First-principles data

Ti2FeIr2PdAl2 (space group P-4m2) by r2SCAN meta-GGA => lattice parameter along the a axis 4.215 Å, cell parameter along the c axis 6.295 Å, density 10.34 g/cm^3, average nearest-neighbor distance 2.604 Å, shortest center-to-vertex distance in the Ti coordination polyhedron 2.577 Å, distance from Ti to its farthest first-shell neighbor 3.270 Å